Computed values

We ran SCAN+rVV10 on ordered Cd0.5Zn0.5Se0.5Te0.5 in R3m, no. 160 (biaxially strained by +1.6% in the (10-10) plane) and found that its volume is 29 Å³/atom. When GaAlPSb in P-4m2 (at 1.5 GPa) is calculated with PBEsol (remark: without LO-TO splitting), the top optical phonon is 404 cm-1. When the Cd-Y-Zn compound CdYZn4 in P6/mmm, no. 191 (in the unit cell of MgYZn4) is calculated with HISS, the calculated band gap is 0.0 eV. We ran PET-MAD-S 1.6 (machine-learned potential) on ordered In0.5Al0.25Ga0.25Te in I-42m, no. 121 (remark: without LO-TO splitting) and found that its top optical phonon is 323 cm-1. We ran HSE06 on the zinc lead tin telluride ZnPb2Sn2Te5 in Imm2, no. 44 and found that its calculated band gap is 0.0 eV. When the platinum mercury sulfide PtHgS2 in P3m1, no. 156 is calculated with evGW0@r2SCAN, the calculated smallest direct gap is 1.810 eV. We ran LDA on Ca3CdO4 in Pm-3m and found that its hole mass (harmonic mean over directions) is 0.824 m_e. When Ag2Au2PtPdY2 in C222, no. 21 is calculated with r2SCAN, the volume is 19 Å³/atom. When the Ti-Cu-Ga compound TiCu2Ga in P4/mmm, no. 123 is calculated with RPA@r2SCAN, the energy relative to the Fm-3m structure is 113.3 meV/atom. We ran BEEF-vdW on the Mg-Pd compound Mg2Pd in I4/mcm, no. 140 and found that its energy of formation is -0.5 eV/atom. When the copper cadmium tin telluride Cu2CdSnTe4 in I-42m, no. 121 (+2.25% [100] uniaxial strain) is calculated with r2SCAN, the lowest optical phonon at the zone centre (negative if imaginary) is 43.78 cm⁻¹. We ran r2SCAN on ordered Sc0.4In0.2Al0.4N in C2/m, no. 12 and found that its energy of formation is -1.3 eV/atom. When Mg2Zn3Al in R-3m (+1.6% biaxial strain in the (0001) plane) is calculated with PET-OMAD-S (machine-learned potential), the energy relative to the unstrained cell is 3.098 meV/atom and the mean in-plane stress, positive in tension is 1.850 GPa. When the scandium titanium carbide Sc2Ti4C3 in C2/m, no. 12 is calculated with r2SCAN, the volume is 15 Å³/atom. We ran PBEsol on the yttrium silver sulfide YAgS2 in P-3m1, no. 164 and found that its lowest optical phonon at the zone centre (negative if imaginary) is 30.09 cm⁻¹. When AgNa2AsTe4 in I-4, no. 82 is calculated with PBEsol (remark: doubtful: two programs disagree under PBEsol), the lowest optical phonon at the zone centre (negative if imaginary) is -29.98 cm⁻¹.